crystal  space group  system  method  result
In₃Ga₃N₃PAs₂  #1  -  PET-OMAD-S (machine-learned potential)  VRH shear modulus G 28.80 GPa; isotropic Young's modulus in the Voigt–Reuss–Hill (VRH) scheme 77.80 GPa; ω_max(Γ) of the simulation cell 547.5 cm^-1; ΔE_mix vs. P31m In₆N₃PAs₂ and P31m Ga₆N₃PAs₂ 50.86 meV per atom; polycrystalline Poisson's ratio ν (Hill average) 0.351; empirically predicted hardness H_V 4.349 GPa
Ba₅AuAg₄ (110) surface  #123  d_slab = 11.3 Å  HSE06 hybrid DFT  work function 2.29 eV